First-principles data

Within DFT (PBEsol), the band of the N-N stretch of NH bonded to Al and N (mixed with the skeletal bend at Al bonded to four N; one mode per cell) at the reacting site after the step N2H4(g) → N2H3* + H* (at two bonded surface atoms (bare Al and bare N)) on clean AlN(10-10) (1.2 nm² cell) (remark: the product may have lower forms) is found to have a harmonic frequency of 954 1/cm.

Interstitial C next to interstitial O in 4H-SiC in P63mc (4H polytype, charge +2, Cs symmetry, local vibrational mode: the 3rd highest of 6 found about its light atoms) was studied in PBEsol at r2SCAN's lattice (remark: further local modes may be missing), where its harmonic vibrational frequency equals 1043 1/cm.